DFT results

## Al2MgTe4 [No. 111], in the MgGa2Te4 lattice
HSE06 hybrid DFT results
calculated minimum vertical band gap: 2.340 eV